Compound  System  Theory  Remark  Result
silanol-terminated SiO2(101) in the α-cristobalite structure, αOH = 4.9 OH/nm² (single silanols only)  reaction O-AlMe(OiPr)* + H → O-AlMe(OCMe2)* + H2 (hydrogen abstraction by a radical; following O-H* + AlMe2(OiPr) → O-AlMe(OiPr)* + CH4; the grafted Al is bonded to one O and one OH of the surface), A = 1.63 nm² per surface cell  r2SCAN+rVV10  not checked against measurements  activation barrier (from the adsorbed state) 0.00 eV; transition-state energy (relative to the separated reactants) -0.08 eV; reverse barrier (from the adsorbed products) 0.54 eV; overall barrier (largest rise from any state to a later one, desorption included) 0.07 eV
Si(100)-2×1:H, with a single H on every dimer atom  full inhibitor layer of acetic acid (bound by AcOH + H* → C2H3O2* + H2), 6.8 molecules per nm² in a 1.18 nm² surface cell  r2SCAN+rVV10  this layer may not form  mean length of the O-Si bonds to the surface 1.70 Å; mean Bader charge of a molecule's largest adsorbed fragment -0.86 e; change in the cell's dipole moment from the uninhibited surface (positive if its positive end points outward) 0.91 e Å